Simulation summary

the reaction BH2N(C(CH3)(NCH3))(CH3)* → BHN(C(CH3)(NCH3))(CH3)* + H* on Ru(0001) was studied in RPBE//rev-vdW-DF2 (remark: not checked against measurements), where its reaction energy (each species adsorbed separately) equals -0.12 eV.

the splitting of cyclo[CH(SiCl)CHCHCHCH] into cyclo[CH(Si)CHCHCHCH] and atomic chlorine on silicon-terminated IrSi(011) (all species adsorbed, axes b < a < c) was studied in r2SCAN+rVV10//rev-vdW-DF2 (remark: the same calculation in rev-vdW-DF2 missed its lab check; the saddle is mainly another motion than the bond's breaking), where its activation barrier from the adsorbed reactant equals 0.83 eV.

A Rh interstitial in corundum (alumina) (defect charge of +3) was studied in DFT-r2SCAN (remark: such values missed their lab check), where its initial-state O 1s binding-energy shift from the perfect crystal (mean over 3 atoms 1.6 Å from the defect's centre) equals 2.36 eV, its initial-state O 1s binding-energy shift from the perfect crystal (mean over 3 atoms 2.7 Å from the defect's centre) equals 2.01 eV and its initial-state O 1s binding-energy shift from the perfect crystal (mean over 3 atoms 2.8 Å from the defect's centre) equals 1.93 eV.

Within RPBE//rev-vdW-DF2, CH3C adsorbed on Si-terminated tetragonal WSi2(112) (supercell area of 1.24 nm²) (remark: not checked against measurements) is found to have a mean formation energy per adsorbate (0.8 per nm², against CH4(g) and H2(g)) of 2.02 eV, a mean formation energy per adsorbate (3.2 per nm², against CH4(g) and H2(g)) of 2.11 eV and a mean formation energy per adsorbate (4.8 per nm², against CH4(g) and H2(g)) of 2.31 eV.

The initial uptake of MoO2Cl2 after the inhibitor (dimethylamino)trimethylsilane (100 Pa; a layer with a one-molecule gap in each cell wherever it stays) on Si(100)-(2×1), with one OH and one H on each dimer, and every OH on the same side of the row versus amorphous HfO2 with 6.7 OH per nm² (precursor partial pressure 10 Pa) was studied in transition-state theory on r2SCAN+rVV10 (no better than guessing on published processes) (remark: this method missed its lab check on sticking probabilities; first steps on ideal surfaces, not a film's selectivity; one patch of a glass that a learned potential made; this approach missed its lab check on selectivity; uptake on hydroxylated Si is rough), where its log10 of the uptake rate on hydroxylated Si over that on HfO2 (250 °C) equals -5.7.

the gas-phase dissociation MgCl(NHMe) → Mg(NHMe) + Cl was studied in r2SCAN-D4//ωB97X-D3(BJ) (remark: not checked against measurements), where its bond dissociation energy at 0 K equals 4.76 eV.

a 3-layer stack of BN in Ab Ca Ab stacking (stacking written from the bottom layer up, anion sites capitalized, field-effect doping with two symmetric gates, 300 K electronic temperature, no relaxation upon doping) was studied in r2SCAN+rVV10 (remark: not checked against measurements), where its share of the carriers on layer 1 from the bottom with 3×10¹³ holes per cm² equals 0.32, its share of the carriers on layer 2 from the bottom with 3×10¹³ holes per cm² equals 0.35, its share of the carriers on layer 3 from the bottom with 3×10¹³ holes per cm² equals 0.32, its share of the carriers on layer 1 from the bottom with 1×10¹³ holes per cm² equals 0.22, its share of the carriers on layer 2 from the bottom with 1×10¹³ holes per cm² equals 0.56 and its share of the carriers on layer 3 from the bottom with 1×10¹³ holes per cm² equals 0.22.

MoO_ads → Mo_ads + O_ads on the (321) surface of molybdenum was studied in optB88-vdW//rev-vdW-DF2 (remark: the same calculation in rev-vdW-DF2 missed its lab check), where its activation barrier from the adsorbed reactant equals 0.58 eV.

A Ga atom (neighbours O at 1.87, 1.92, 1.93, 1.94 and 2.01 Å; nearest metal Ga at 2.79 Å) in amorphous InGaZnO4 generated with a cooling rate of 270 K/ps (undefected host, quenched structure no. 8) was studied in HSE06 ΔSCF on r2SCAN geometries (remark: not checked against measurements; a learned potential made the glass), where its core-level Ga 2p binding-energy shift (relative to its element's mean in the defect-free film) equals -0.30 eV.

Within r2SCAN+rVV10, the reaction Ga(CH3COO)2* + CH3COOH(g) → Ga(CH3COO)3* + H* (on O) at a top Ga atom (originally bonded to 3 O) on bare β-Ga2O3(010) (1.37 nm² cell) (remark: not checked against measurements; a state may be metastable; the surface is metastable, as it has a lower form) is found to have a reaction energy of the ligand's uptake of -2.04 eV.

The band of the Mo-O stretch of O bonded to Mo and Si (mixed with the Si-O stretch of O bonded to Mo and Si; one mode per cell) at the reacting site before the step O-MoCl4* + NH3 → O-MoCl3(NH2)* + HCl (earlier: MoCl5 binds at O-H and loses Cl as HCl) on α-cristobalite SiO2(101) with a single-silanol density of 4.9 nm⁻² (1.6 nm² surface cell) was studied in r2SCAN+rVV10 (remark: such values missed their lab check in r2SCAN+rVV10), where its harmonic wavenumber equals 954 cm-1.

Within PBEsol ΔSCF on HSE06 geometries, an O atom (bonded to 2 Si at 1.62 to 1.65 Å with an angle of 166°; 3.3 Å from the defect's centre; 0.6 Å into the amorphous Si4O5N2 from the interface) at a Si dangling bond (backed by three Si, a centre of the Pb family) with added F (charge 0; 0.9 Å into the Si from the interface) in a stack of Si4O5N2 on Si(001) (remark: atoms' shifts narrowly missed their lab check; one small model of the interface) is found to have a core-level O 1s binding-energy shift (relative to the same atom without the defect) of -0.05 eV, an initial-state part of the O 1s shift (relative to the same atom without the defect) of -0.11 eV and a final-state (screening) part of the O 1s shift (relative to the same atom without the defect) of 0.06 eV.

Within ωB97M-V/C-PCM//B3LYP-D4 with no outer waters, [Ag(H2O)5]⁺(aq) + SO4²⁻(aq) ⇌ [Ag(SO4)(H2O)3]⁻(aq) + 2 H2O (ligand, in any protonation state: sulfate) (remark: the same calculation in ωB97M-V/SMD missed its lab check; a structure keeps a stray imaginary mode) is found to have a log10 of the binding constant at 25 °C of 8.9.

Within non-spin-polarized r2SCAN+rVV10//rev-vdW-DF2, the reaction CH2OH* → CH2* + OH* on PtSi(011) (remark: the same calculation in rev-vdW-DF2 missed its lab check; these minima needn't be the lowest) is found to have a forward barrier from the local minimum just before the transition state of 0.607 eV and a reverse barrier from the local minimum just after the transition state of 1.540 eV.

HfO2 (hafnium oxide) (space group P2_1/c, #14) (monoclinic baddeleyite phase, a < b < c, β = 100°, [100] tension, all other stress components relaxed) was studied in DFT-PBEsol (remark: not checked against measurements; the crystal gives way abruptly), where its engineering tensile strain at the peak stress equals 12.2 %.

Within HSE06-D3(BJ)//r2SCAN+rVV10, the reaction SiH2Cl2(g) → SiHCl2* + H* (dissociative adsorption) at the two atoms of one dimer (bare Si and bare Si) on clean Si(001)-2×1, calculated in a cell of four dimers (1.18 nm² cell) (remark: not checked against measurements) is found to have an adsorption energy before reaction (negative if bound) of -0.59 eV and a reaction energy (from the separated reactants to the product) of -2.61 eV.

The step along [1-11] on the (110) surface of RuAl (space group Pm-3m) (unreconstructed, one layer high, from the vicinal (6 5 -1) surface with terraces 13.4 Å wide, mean over the Al atoms with 10 neighbours within 3.09 Å) was studied in DFT-PBEsol, where its outward displacement from the bulk site (normal to the vicinal surface) equals -0.01 Å and its mean change in its bond lengths from the bulk equals -0.2 %.

Substitutional As on the N site in beta-silicon nitride (space group P6_3/m, #176) (charge +1, spin 1/2, on the N site with 3 Si at a mean 1.73 Å, about C3h symmetry, nucleus: Si with 4 N at 1.72 to 1.74 Å, 4.39 Å from the atom with the most spin, mean of 6 alike) was studied in PBEsol on HSE06 geometries (remark: this charge is never the stable one), where its net spin on the atom (in its Voronoi cell) equals 0.001 electrons.

Within LDA on r2SCAN+rVV10 geometries, (111)-oriented polar orthorhombic Hf0.5Zr0.5O2 (space group Pca2_1) between short-circuited (0001)-oriented ruthenium electrodes (6 cation planes thick, ordered alloy, hcp Ru strained to fit the film, abrupt single-domain model, polarization counted from cubic fluorite, with 1/2 O removed and 1/2 N added for each outermost cation at its top interface, polarized toward the top interface) (remark: not checked against measurements; includes any change in the interface's reconstruction) is found to have an energy change from the stoichiometric interface (relative to O2 and N2 at 0 K, uncorrected) of 1.80 eV per O replaced.

Within r2SCAN+rVV10//rev-vdW-DF2, dmap adsorbed on Ni/Si-terminated NiSi(010) (axes b < a < c) (dmap: 1-dimethylamino-2-propoxide) (remark: the same calculation in rev-vdW-DF2 missed its lab check) is found to have a formation energy (against CH4(g), H2O(g), NH3(g) and H2(g)) of 2.52 eV.

Within DFT (LDA), polar orthorhombic ZrO2 (space group 29) with cation-site Lu at 12.5% and compensating O vacancies on 3.12% of the O sublattice (zero pressure, one Zr28Lu4O62 SQS) (remark: not checked against measurements; the polar phase is strongly distorted; the atoms moved further after the cell was relaxed, which leaves some stress) is found to have a mean optical permittivity of 5.33.

gaseous OtBu (name: tert-butoxyl radical) was studied in binary-encounter-Bethe (BEB) theory on Hartree-Fock orbitals with an ωB97M-V threshold (remark: not checked against measurements), where its electron energy at the peak of the ionization cross section equals 82 eV.

adsorbed atomic hafnium on Hf/N-terminated HfN(100) (supercell area of 1.03 nm²) was studied in rev-vdW-DF2 (remark: lies above a mixture of thinner and denser layers in rev-vdW-DF2; the program warned about an electronic state), where its work function (6.8 per nm²) equals 3.59 eV, its mean Bader charge per adsorbate (6.8 per nm²) equals 0.25 e, its work function (7.8 per nm²) equals 3.75 eV, its mean Bader charge per adsorbate (7.8 per nm²) equals 0.24 e, its work function (8.8 per nm²) equals 3.90 eV and its mean Bader charge per adsorbate (8.8 per nm²) equals 0.24 e.

wurtzite GaN with In on 8.33% of the cation sites (stress-free, one quasi-random Ga44In4N48 cell) was studied in DFT-r2SCAN (remark: not checked against measurements), where its longitudinal sound speed along c at open circuit equals 7.86 km/s.